| compound | symmetry | case | functional | result |
|---|---|---|---|---|
| GaAlS₃ | Cc | (001) plane strained biaxially by -0.75% | GGA-PBE | directional harmonic mean hole mass ⟨1/m_h*⟩⁻¹ 1.399 mₑ |
| CdI2-type MgI2 | P-3m1 | +2% biaxial strain in the (0001) plane | LDA | directional harmonic mean hole mass ⟨1/m_h*⟩⁻¹ 0.495 mₑ; energy relative to the unstrained structure 4.705 meV per atom; average of the two in-plane principal stresses (tension taken as positive) 1.154 GPa |
| Sn₂Zn₂S₃Se | P3m1 | - | GGA-PBEsol | directional harmonic mean hole mass ⟨1/m_h*⟩⁻¹ 0.500 mₑ |
| TiGeSi₂O₈ | P3m1 | lattice parameters set to ZrGeSi₂O₈ values | r²SCAN | directional harmonic mean hole mass ⟨1/m_h*⟩⁻¹ 1.893 mₑ |